First-principles data

formula	space group	functional	remark	mixing enthalpy with respect to R-3m ScInSe2 and R-3m YInSe2 [meV atom⁻¹]
Y2ScIn3Se6	C2/m	DFT-LDA	doubtful: it includes the strain energy of another functional's geometry	5.019